Calculated properties

Calculations on Al_Pb in TiPb2S6 [P-3m1] (1 out of 8) with PBE+D3(BJ) yield a substitution energy of -2.14 eV.
With PET-OMat-S+D3(BJ) (machine-learned potential), we obtain for Ag substituting for Mg in beta-MgCl2 [P-3m1] (1 in 9) a substitution energy of 4.85 eV.
Calculations on W_Zr in AlZr [P-6m2] (1 out of 18) with optB88-vdW (remark: doubtful: it includes the strain energy of another functional's geometry) yield a substitution energy of 0.70 eV.
Calculations on Al_Ga in ordered In0.75Ga0.25N [Pm] (1 out of 4) with DFT (LDA) yield a substitution energy of -1.77 eV.
Calculations on Fe_Ni in fcc nickel (1 out of 27) with SevenNet-l3i5 (machine-learned potential) yield a substitution energy of -0.41 eV.
Calculations on Bi_Pb in MgAu2PbSn2 [R3m] (1 out of 4) with DFT-PBEsol yield a substitution energy of 0.02 eV.
With SevenNet-0 (machine-learned potential), we obtain for Al_Si (4-fold site) in γ-silicon nitride [Fd-3m] (1 out of 12) a substitution energy of 0.40 eV.
With DFT (r2SCAN), we obtain for Si_N in Ca2NCl (calcium nitride chloride) [R-3m] (1 out of 7) a substitution energy of 4.29 eV.